Calculated properties

Formula & Space group & System & Theory & Remark & Result \\
\hline
MoSi2 & I4/mmm & free-standing 0.78 nm thick (001) film, 6 atomic layers, both faces Si-terminated and cut 1.29 Å above the next Mo layer, with 9.7 Cl atoms/nm² adsorbed in an ordered layer on the top face, 300 K, current along [110] & PBEsol on rescaled r2SCAN geometries & not checked against measurements; the adsorbed atoms are so close that they probably repel and overlap & ballistic Landauer conductance per width 6.28 G₀/nm; ballistic conductance per unit cross-sectional area 0.624 ×10¹⁵ S/m²; (G_bal/A)/(G_bal/A)_bulk 5.13; fraction of bulk conductivity at the same constant scattering time 3.17 \\
Hf–O bond cleavage by HF in the hafnium silicate cluster model HfF₃-OSi(OH)₃ in aqueous solution & - & 3 further explicit waters, etchant at 1 mol/L, a path on which the metal first binds the new group & r2SCAN-D4/SMD//B3LYP-D4 & this method missed its lab check; the metal has fewer neighbors than in many solids, so may react far more easily than its film; the metal may hold too few waters; ωB97M-V's barriers on metals are below measured ones; forms with a further bridge, which can be much lower, were left out & largest free energy barrier at 25 °C measured from the reactants or any preceding minimum 41.9 kJ/mol; log10(k_Eyring/s⁻¹) per bond at 25 °C with 1 mol/L etchant 5.5 \\
bare NiSi(010), in the setting Pnma, whose b is the shortest axis & - & C atom (bonded to 3 H and C) of intact adsorbed HNEtMe, coverage 0.89 per nm² & RPBE ΔSCF on r2SCAN+rVV10 geometries & not checked against measurements; the thin slab distorts; the surface is metastable, as it has a lower form; the hole is probably overscreened in this small cell & core-level C 1s binding-energy shift (relative to C bonded to 3 H and C in gaseous HNEtMe, after adding the adsorbate-free surface's work function) -0.15 eV \\
W (110), bare & - & reaction AlCl3 → AlCl2* + Cl* at a full inhibitor layer of (dimethylamino)trimethylsilane (bound by SiMe3(NMe2) → SiC5H14N* + ½ H2; 2.0 per nm²), less one molecule per cell,, 1.48 nm² cell & optB88-vdW//r2SCAN+rVV10 & not checked against measurements & energy of the transition state with respect to the separated reactants -2.79 eV; activation barrier relative to the adsorbed state 0.11 eV; final-state energy with products adsorbed, relative to reactants at infinite separation -2.83 eV \\
zinc–yttrium neutral-atom pair in isolation & - & lowest electronic state found, spin-unrestricted & scalar-relativistic MP2 & unlike r2SCAN's & number of spin-up minus spin-down electrons with the atoms 2.6 Å apart 1 \\
indium zinc oxide (amorphous, 1 In per 3 Zn) & - & Zn atom (neighbours O at 1.88, 1.99, 2.03 and 2.08 Å; nearest metal Zn at 2.94 Å; 3.68 Å from the defect) at an O vacancy (charge +2; the missing O was bonded to 4 In; nearest metals In at 2.2 Å, In at 2.5 Å, In at 2.6 Å, In at 2.6 Å and Zn at 2.9 Å) & LAK ΔSCF on r2SCAN geometries & not checked against measurements; a learned potential made the glass; without the cell's charged background, about 0.2 eV higher per unit of positive charge & Zn 2p XPS binding energy shift vs. the mean over Zn atoms in the defect-free film 0.06 eV \\
amorphous In-Ga-Zn-O (In:Ga:Zn = 5:1:6) & - & O atom (bonded to 1 In and 3 Zn at 1.97 to 2.11 Å), defect-free, quenched sample 1 & r2SCAN with semicore states & such values missed their lab check; a learned potential made the glass & C_Q(¹⁷O) 2.15 MHz \\
gaseous PCl2(NEtMe) & - & name: dichloro(ethylmethylamino)phosphine & CCSD(T)//ωB97X-D3(BJ) & not checked against measurements; the ion is at best metastable & adiabatic ionization energy 8.55 eV \\
β-Si₃N₄ & - & (B_Si + Hᵢ) complex, net spin 0 μB at charge 0 and 1 μB at charge -1, in a metastable form at charge 0 & DFT-HSE06 & a lower electronic state was found; one charge is never the lowest (negative U); the carrier changes its orbital on the way; one vibration describes it poorly; from an extrapolated curve; such barriers missed their lab check, and real ones can be far lower & classical electron capture barrier at charge 0 from the configuration coordinate diagram 0.43 eV \\
gaseous COF2 & - & name: carbonyl fluoride & B2GP-PLYP-D3(BJ)//ωB97X-D3(BJ) & not checked against measurements & adiabatic electron affinity EA_ad 0.05 eV; first VDE of the corresponding monoanion 2.04 eV \\
wurtzite GaN with B on 16.7% of the cation sites & - & (0001) film at -1% biaxial strain, one quasi-random Ga40B8N48 cell, uniform polarization reversal through the layered hexagonal structure & r2SCAN+rVV10 & - & volume per cation site (TS) 21.85 Å3; c/a at the transition state 1.797; calculated bandgap (at the transition state) 2.5 eV \\
LaOs₄B₄ & #86 & r2SCAN structure & DFT-PBEsol & - & ρ₀λ product along a (constant mean free path approximation) 23.7 ×10⁻¹⁶ Ω m²; (ρ₀λ)_c, constant mean free path 16.2 ×10⁻¹⁶ Ω m²; resistivity scaling figure of merit ρλ (constant-λ approximation, from orientation-averaged σ) 20.5 ×10⁻¹⁶ Ω m² \\
a free-standing (110) film of 12 cation layers cut from cubic (fluorite, Fm-3m) CeO2 & - & bare & r2SCAN+rVV10 & not checked against measurements & mean interplanar spacing of cation planes 1 and 2 over both film surfaces, indexed from each surface inwards 1.661 angstrom; mean interplanar spacing of cation planes 2 and 3 over both film surfaces, indexed from each surface inwards 2.046 angstrom; mean interplanar spacing of cation planes 3 and 4 over both film surfaces, indexed from each surface inwards 1.865 angstrom; mean interplanar spacing of cation planes 4 and 5 over both film surfaces, indexed from each surface inwards 1.943 angstrom; mean interplanar spacing of cation planes 5 and 6 over both film surfaces, indexed from each surface inwards 1.905 angstrom; mean interplanar spacing of cation planes 6 and 7 over both film surfaces, indexed from each surface inwards 1.927 angstrom \\
BN & #216 & Sn_B center, charge +1, no free-carrier scattering, 1e20 defects/cm³ & HSE06 (partly with r2SCAN force constants) + T-matrix and Boltzmann transport & the same calculation in r2SCAN missed its lab check on dopants that give free carriers; the defect's scattering is probably a little low; from a small supercell, whose images affect the defect strongly & thermal conductivity (lattice part, 200 K) 396 W/m·K; thermal conductivity (lattice part, 400 K) 305 W/m·K; thermal conductivity (lattice part, 600 K) 270 W/m·K \\
neopentane adsorbed on α-cristobalite SiO2(101) with 4.9 single silanols per nm² & - & coverage 0.61 per nm², intact & r2SCAN+rVV10 & this method missed its lab check & adsorbate binding energy Eb (more negative = stronger binding) -0.34 eV \\
F atom elimination from WHF upon gas-phase electron capture to leave the WH⁻ anion & - & - & r2SCAN-D4//ωB97X-D3(BJ) & not checked against measurements & thermochemical threshold Eth(0 K) 4.93 eV \\